First-principles data

Compound	Functional	B_0 [GPa]
Ni₂CrO₅B ludwigite	r2SCAN+U	199